CuFeO(AsO4) (space group C2/c, No. 15) by r²SCANh => theoretical lowest direct bandgap 2.78 eV, density 5.00 g/cm3
iron(III) fluoride (FeF3) (space group Cmcm, No. 63) by r²SCAN+U => current spin polarization P (maximized over direction) 0.0 %, maximum altermagnetic splitting ΔE_max 0.00 eV, mean altermagnetic spin-splitting energy ⟨ΔE⟩ 0.000 eV, stabilization energy of the best altermagnetic state over the best non-altermagnetic state -0.2 meV per magnetic atom
Cs2NbSn5 (space group Cmcm) by r2SCAN => mean atomic volume 42.7 Å³/atom
MnCu (space group Pnma, No. 62) by r2SCAN => total magnetic moment per atom 0.00 μ_B/atom
cesium hexabromoplatinate (Cs2PtBr6) (space group P-3m1, No. 164) by r²SCAN+rVV10 => K_0 15 GPa
Mn2TeO6 (space group P2, No. 3) by r²SCAN+U => mean atomic volume 11.8 Å³/atom
Li3AgGe (space group R3m, No. 160) by r²SCAN+rVV10 => density 4.40 g/cm3, cohesive energy 2.71 eV per atom, density of states at the Fermi level 0.22 per eV per atom
Lu2Co17 (space group R-3m), transition: Curie by PBE force theorem => Curie–Weiss temperature from the magnetic force theorem 1514 K, width of the magnon spectrum from force-theorem calculations 692 meV, magnon stiffness calculated with the force theorem 742 meV Å²
Li2CuAu3Sn2 (space group P3m1, No. 156) by r2SCAN => K_0 80 GPa
VSBr3 (space group Cmm2, No. 35) by r²SCAN+U+rVV10 (remark: the magnetic order is undecided) => total magnetic moment per atom 0.29 μ_B/atom
wurtzite manganese(II) oxide (space group P6_3mc, No. 186) by PBE+U => density 4.22 g/cm3 [observed: MnO (manganosite, Fm-3m): density = 5.4 g/cm³]
RuPb2H6 (space group Fm-3m) by r²SCANh => theoretical lowest direct bandgap 2.22 eV, density 8.24 g/cm3
C4H10O3Se3 (space group P1, No. 1) by r²SCAN+D3 => mean atomic volume 12.0 Å³/atom
BaAg2SiSe4 (space group I-42m) by r²SCAN+rVV10 => density 5.63 g/cm3, decomposition energy (negative if stable) -10 meV per atom, cohesive energy 3.94 eV per atom [observed: density = 5.631 g/cm³ (tetragonal, calculated from X-ray cell)]
Li2AlRhS4 (space group C2/c, No. 15) by r2SCAN => mean atomic volume 15.8 Å³/atom
Zr8N5 (space group Pm, No. 6) by r2SCAN => ΔE_f -1.52 eV per atom
strontium iron tungstate (Sr2FeWO6) (space group P2_1, No. 4) by r²SCAN+U => total magnetic moment per atom 0.00 μ_B/atom
CsTlHfO3 (space group Ama2, No. 40) by r2SCAN => theoretical lowest direct bandgap 3.41 eV
BaPbMgF6 (space group I4mm, No. 107) by r2SCAN => density 6.23 g/cm3, decomposition energy (negative if stable) -9 meV per atom, cohesive energy 4.86 eV per atom
Co(OH)2 (space group Cmc21) by r²SCAN+rVV10 => theoretical lowest direct bandgap 1.50 eV
LaB2O4Cl (space group C2, No. 5), gap: HSE06, wavelength: 589, thickness: 500 by r²SCAN with independent particles and HSE06's gap, at long wavelengths => long-wavelength refractive index (IPA) 1.75, IPA birefringence Δn(0) in the static limit 0.043
CaFe3C (space group Pm-3m) by r2SCAN => ΔE_f 0.37 eV per atom
URhB (space group P6_3/mmc, No. 194) by PBE => ΔE_f -0.28 eV per atom
TiFe (space group P4mm, No. 99) by r2SCAN (remark: the magnetic order is undecided) => total magnetic moment per atom 0.41 μ_B/atom